First-principles data

the Rh(CH2CHCH2)(CO)/Rh(111) adsorption system was studied in rev-vdW-DF2, where its net QTAIM charge on the adsorbate equals 0.02 e, its adsorbate-induced work function change, one adsorbate per 1.01 nm² equals -0.62 eV and its ω_max of the adsorbate (harmonic) equals 3121 cm⁻¹.
Within r²SCAN, a C dangling bond (backed by three C, a C on a Si site of the top layer) with added OH near the interface of SiO2 on the polar faces of 4H-SiC (model 4) (at a depth of 1.1 Å in 4H-SiC, measured from interface 1 between its Si face (0001) and SiO2) (remark: one site in one model; the site was built around H, so may be tight; a lower structure may be missing; not checked against measurements) is found to have an OH binding energy (positive = bound) vs. the free radical, charge state 0 before and after of 3.76 eV, a binding energy (positive if bound) relative to a free OH radical (Fermi level at the VBM of 4H-SiC) of 2.71 eV, a binding energy (positive if bound) relative to a free OH radical (Fermi level at mid-gap of 4H-SiC) of 3.76 eV and a binding energy (positive if bound) relative to a free OH radical (Fermi level at the CBM of 4H-SiC) of 3.76 eV.